Calculated properties

Ra₃LaB₃O₉ [R3̄] / HSE / calculated bandgap energy 5.7 eV